First-principles data

formula & space group & case & theory & remark & result & measured \\
\hline
Cs$_{2}$PdCl$_{4}$ & No. 123 & - & r2SCAN & - & theoretical lowest direct bandgap 1.987 eV & - \\
Zn$_{4}$SnGeSi$_{2}$N$_{8}$ & No. 1 & biaxially strained by -3% in the (001) plane & HSE06@PBE & - & theoretical lowest direct bandgap 3.553 eV & - \\
Nb2Ru4CuAl3 & Amm2 & - & r2SCAN & - & cell volume per atom 14 Å^3/atom & - \\
Mg$_{2}$H$_{2}$GeO$_{5}$ & No. 44 & - & MACE-MPA-0 (machine-learned potential) & - & Voigt–Reuss–Hill shear modulus 21.51 GPa; Hill-averaged Young's modulus 57.58 GPa; Voigt-Reuss-Hill Poisson ratio ν$_{VRH}$ 0.339; polycrystalline longitudinal elastic wave velocity v$_{l}$ 5.783 km s⁻¹; polycrystalline shear wave velocity 2.857 km s⁻¹; Debye temperature from elastic constants 408.1 K & - \\
orthorhombic CsSnBr3 & Pnma & - & MACE-MPA-0 (machine-learned potential) & - & ΔH$_{f}$ -1.4 eV atom⁻¹ & - \\
rutile TiO$_{2}$ & No. 136 & -2.4% strain along the [001] axis, no transverse cell relaxation & PBE+U & doubtful & average electron effective mass 0.86 m0 & unstrained TiO2 (anatase, I41/amd): electron mass 1 m_e (smallest effective mass, slightly oxygen-deficient) \\
Hf$_{3}$ZrS$_{8}$ & No. 121 & - & PBEsol & - & mass density 6.135 g/cm³; average nearest-neighbor distance 2.498 Å; lattice parameter a 6.146 Å; unit cell dimension c 12.66 Å; avg. 1NN shell distance (S site) 2.896 Å & - \\
AlB$_{3}$N$_{2}$P$_{2}$ & No. 156 & - & PBE+D3(BJ) & - & lattice parameter a 2.571 Å; unit cell dimension c 15.87 Å; mass density 2.729 g/cm³; average nearest-neighbor distance 1.837 Å & - \\
TaNbMo$_{2}$ & No. 10 & - & LDA & - & cell volume per atom 16 Å^3/atom & - \\
Hf2CN & C2 & +0.75% biaxial strain in the (001) plane & LDA & - & near-Fermi-level density of states (DOS, window half-width ≈ 0.4 eV) 0.238 states/eV per atom & - \\
In$_{4}$Ga$_{3}$AlN$_{8}$ & No. 6 & biaxially strained by -1% in the (001) plane & PBE & - & directional harmonic mean hole mass ⟨1/m$_{h}$*⟩⁻¹ 0.225 m0; strain energy 2.193 meV per atom; ⟨σ$_{∥}$⟩ (tension positive) -2.477 GPa & - \\
Ga$_{2}$AlN$_{3}$ & No. 164 & using the Sc$_{2}$AlN$_{3}$ cell parameters & PET-OMat-S (machine-learned potential) & - & Voigt–Reuss–Hill shear modulus 80.08 GPa; Hill-averaged Young's modulus 197.3 GPa; C$_{11}$ 325.2 GPa; C$_{12}$ 47.85 GPa; C$_{13}$ -4.33 GPa; C$_{33}$ 374.2 GPa & - \\
Sb2AsClI2 & Pmc21 & - & PBE+D3(BJ) & - & average electron effective mass 0.45 m0 & - \\
PbAsO$_{3}$ & No. 225 & external pressure of 2 GPa & MACE-MPA-0 (machine-learned potential) & without LO-TO splitting & highest Γ-point phonon frequency 506 1/cm & - \\
SnSiGe$_{2}$ & No. 122 & uniaxial strain ε = -1% along [001] & PET-MAD-S 1.6 (machine-learned potential) & without LO-TO splitting & highest Γ-point phonon frequency 383 1/cm & - \\
HfMoCO & No. 156 & - & PET-OMAD-S (machine-learned potential) & - & bulk modulus 241 GPa & - \\
Ba$_{2}$ZrTiO$_{6}$ & No. 123 & uniaxial strain ε = +3% along [110] & PBEsol & - & strain averaged over the two transverse directions -0.657 % & - \\
Na$_{6}$PBi & No. 187 & - & PBEsol0 & - & theoretical electronic band gap 1.0 eV & - \\
CdPbSSe & No. 156 & - & r2SCAN & - & directional harmonic mean hole mass ⟨1/m$_{h}$*⟩⁻¹ 0.690 m0 & - \\
Ga3AlP4 & Cm & +3% biaxial strain in the (001) plane & PBE & - & cell volume per atom 22 Å^3/atom & - \\
YScInN$_{3}$ & No. 44 & - & LDA & - & cell volume per atom 12 Å^3/atom & - \\
BaPbZr$_{2}$O$_{6}$ & No. 123 & biaxially strained by +1% in the (001) plane & PBE & doubtful & average electron effective mass 0.47 m0 & - \\
cubic BaF$_{2}$ & No. 225 & - & PBE & - & ΔH$_{f}$ -3.9 eV atom⁻¹ & formation enthalpy -1207.1 kJ/mol (298 K) \\
simple cubic As & - & - & optB88-vdW & - & bulk modulus 70 GPa & As (R-3m): bulk modulus 59 GPa \\
wurtzite GaSb & - & uniaxial strain ε = +1.2% along [11$\bar{2}$0] & PBE+D3 & - & strain energy 1.045 meV per atom; uniaxial tensile stress (negative in compression) 0.913 GPa & - \\
NaMnVF$_{6}$ & No. 102 & biaxially strained by -0.5% in the (001) plane & LAK & - & maximum local spin moment 4.601 μ_B & - \\
InGaAlP$_{3}$ & No. 44 & using the InGaAlAs$_{3}$ cell parameters & HSE06@PBE & - & theoretical electronic band gap 1.6 eV & - \\
TiSn$_{3}$O$_{8}$ & No. 71 & uniaxial strain ε = -4.5% along [100] & r2SCAN & - & cell volume per atom 12 Å^3/atom & - \\
AlB$_{2}$N$_{3}$ & No. 12 & - & LDA & doubtful: it includes the strain energy of another functional's geometry & ΔH$_{f}$ -1.4 eV atom⁻¹ & - \\
In$_{2}$NP & No. 156 & - & AM05 & - & theoretical electronic band gap 0.0 eV & - \\
CrNbAs2Cl2 & P-6m2 & - & r2SCAN & doubtful: it includes the strain energy of another functional's geometry & ΔH$_{f}$ -0.5 eV atom⁻¹ & - \\
CdZnS2 & Cm & -0.5% uniaxial strain along [001] & Stillinger-Weber (force field) & - & strain energy 0.167 meV per atom; uniaxial tensile stress (negative in compression) -0.489 GPa & - \\